Simulation summary

Q: What does ωB97M-V/SMD//B3LYP-D4 with no outer waters give for aqueous [Sb(C2H3O2)(OH)5]⁻ (octahedral, singlet, ligand bound by 1 carboxyl O; ligand, in any protonation state: acetate)?
A: The IAO-derived charge on the antimony atom is 2.38 e, the total IAO partial charge on acetate is -0.61 e, the mean q_IAO per OH ligand is -0.56 e and the maximum hydrogen IAO charge is 0.398 e.